| formula | symmetry | theory | resistivity–mean free path product along the worst axis [×10⁻¹⁶ Ω m²] |
|---|---|---|---|
| ZrWIr6 | P-6m2 | r²SCAN | 14.7 |